[r2SCAN] a-InGaO (In:Ga = 2:1), In atom (bonded to 5 O; 3.79 Å from the defect) at an O vacancy holding two H (charge +2; as one H on metal and a hydroxyl; the missing O was bonded to 2 In and 1 Ga; nearest metals Ga at 1.9 Å, In at 2.2 Å, In at 2.2 Å, In at 3.4 Å and In at 3.7 Å) (remark: not checked against measurements; a learned potential made the glass; without the cell's charged background, about 0.2 eV higher per unit of positive charge; with the core hole its sign may differ): initial-state chemical shift of the In 1s binding energy from its mean in the defect-free film = 0.03 eV, In 1s binding energy shift without final-state effects, relative to the same atom in the absence of the defect = 0.01 eV
[r2SCAN] amorphous oxide with a metal composition of In:Ga:Zn = 10:1:1, In atom (neighbours O at 2.12, 2.13, 2.19, 2.28 and 2.35 Å; H at 1.90 Å; nearest metal In at 3.30 Å; 1.9 Å from the defect) at an O vacancy with one H 2.1 Å away (charge -1; as H on metal; the missing O was bonded to 3 In and 1 Zn; the metals nearest to the vacant site are In at 1.6 Å, In at 1.8 Å, Zn at 2.4 Å, In at 2.8 Å and In at 3.5 Å) (remark: not checked against measurements; a learned potential made the glass; it may ionize in a larger cell; metals trap two of the electrons, and in HSE06 such forms are almost never as stable as charge +1; without the cell's charged background, about 0.2 eV higher per unit of positive charge; with the core hole its sign may differ): initial-state chemical shift of the In 1s binding energy from its mean in the defect-free film = -0.17 eV, In 1s binding energy shift without final-state effects, relative to the same atom in the absence of the defect = -0.09 eV
[r2SCAN] amorphous oxide with a metal composition of In:Ga:Zn = 2:3:1, In atom (bonded to 6 O; to 5 O without the defect; 2.99 Å from the defect) at interstitial H (charge +1; as a hydroxyl; nearest metals Zn at 2.3 Å, Zn at 2.4 Å, Ga at 2.4 Å, Ga at 2.5 Å and In at 3.0 Å) (remark: not checked against measurements; a learned potential made the glass; without the cell's charged background, about 0.2 eV higher per unit of positive charge; with the core hole its sign may differ): initial-state chemical shift of the In 1s binding energy from its mean in the defect-free film = -0.24 eV, In 1s binding energy shift without final-state effects, relative to the same atom in the absence of the defect = 0.06 eV
[r2SCAN] a-InZnO (In:Zn = 1:1), In atom (bonded to 5 O; 2.88 Å from the defect) at an O vacancy holding one H (charge +1; as H on metal; the missing O was bonded to 3 In and 1 Zn; nearest metals Zn at 1.8 Å, In at 2.2 Å, In at 2.3 Å, In at 2.8 Å and In at 2.9 Å) (remark: not checked against measurements; a learned potential made the glass; without the cell's charged background, about 0.2 eV higher per unit of positive charge; with the core hole its sign may differ): initial-state chemical shift of the In 1s binding energy from its mean in the defect-free film = -0.11 eV, In 1s binding energy shift without final-state effects, relative to the same atom in the absence of the defect = 0.03 eV
[r2SCAN] a-InZnO (In:Zn = 2:1), In atom (neighbours O at 2.04, 2.05, 2.10, 2.13 and 2.22 Å; nearest metal In at 3.12 Å), defect-free, melt-quenched sample 8 (remark: not checked against measurements; a learned potential made the glass): initial-state chemical shift of the In 1s binding energy from its mean in the defect-free film = 0.30 eV
[r2SCAN] amorphous In-Ga-Zn oxide (In:Ga:Zn = 4:1:1), In atom (with a share of the trapped electrons; neighbours O at 2.16, 2.18, 2.30 and 2.50 Å; nearest metal Ga at 2.78 Å; 3.07 Å from the defect) at an O vacancy holding one H (charge -1; as H on metal; the missing O was bonded to 3 In; nearest metals In at 2.0 Å, In at 2.1 Å, In at 2.3 Å, In at 3.1 Å and In at 3.3 Å) (remark: not checked against measurements; a learned potential made the glass; metals trap two of the electrons, and in HSE06 such forms are almost never as stable as charge +1; includes a lasting rearrangement of the glass; without the cell's charged background, about 0.2 eV higher per unit of positive charge; with the core hole its sign may differ): initial-state chemical shift of the In 1s binding energy from its mean in the defect-free film = 0.58 eV, In 1s binding energy shift without final-state effects, relative to the same atom in the absence of the defect = 0.13 eV
[r2SCAN] InGaZnO4 quenched into the amorphous state at 3 K ps⁻¹, In atom (bonded to 6 O; 2.83 Å from the defect) at interstitial H (charge -1; as H on metal; nearest metals Ga at 1.8 Å, In at 1.9 Å, Ga at 2.6 Å, In at 2.8 Å and Zn at 3.5 Å) (remark: not checked against measurements; a learned potential made the glass; usually not the lowest form at this charge; includes a lasting rearrangement of the glass; without the cell's charged background, about 0.2 eV higher per unit of positive charge; with the core hole its sign may differ): initial-state chemical shift of the In 1s binding energy from its mean in the defect-free film = 0.49 eV, In 1s binding energy shift without final-state effects, relative to the same atom in the absence of the defect = 0.16 eV
[r2SCAN] amorphous In-Ga oxide (In:Ga = 1:1), In atom (bonded to 6 O; 2.66 Å from the defect) at interstitial H (charge +1; as a hydroxyl; nearest metals In at 2.5 Å, In at 2.6 Å, In at 2.7 Å, Ga at 2.8 Å and Ga at 2.8 Å) (remark: not checked against measurements; a learned potential made the glass; includes a lasting rearrangement of the glass; without the cell's charged background, about 0.2 eV higher per unit of positive charge; with the core hole its sign may differ): initial-state chemical shift of the In 1s binding energy from its mean in the defect-free film = 0.30 eV, In 1s binding energy shift without final-state effects, relative to the same atom in the absence of the defect = 0.09 eV